Simulation summary

MoO2Te in P-1; r2SCAN+U; electrons per atom (filled shells, Te 5p) 3.3; band centre from the Fermi level (filled shells, Te 5p) -3.52 eV
Y4Ru3Ag in P4/mmm; DFT-r2SCAN; shear modulus 41.7 GPa; Young's modulus 110 GPa; Poisson ratio 0.31; density 7.71 g/cm³; hydrostatic bulk modulus 98.4 GPa; universal anisotropy index 0.34
SrAg2Au10 in Fmmm; DFT-r2SCAN; volume 19.3 Å³ per atom
LaZn2Ga5 in Immm; DFT-r2SCAN; resistivity times mean free path along worst axis 24.9 ×10⁻¹⁶ Ω m²
VFeRuSi in F-43m; DFT-r2SCAN; volume 12.2 Å³ per atom
AgAu2F8 in P21/c; DFT-r2SCAN; bulk modulus 24 GPa
NaCa2ScCl8 in P2/m; DFT-HSE06; calculated least direct gap 5.40 eV; calculated band gap with spin-orbit coupling 5.36 eV
Na2BaCuF8 in P-1; DFT-r2SCAN; mean electron mass 11.00 electron masses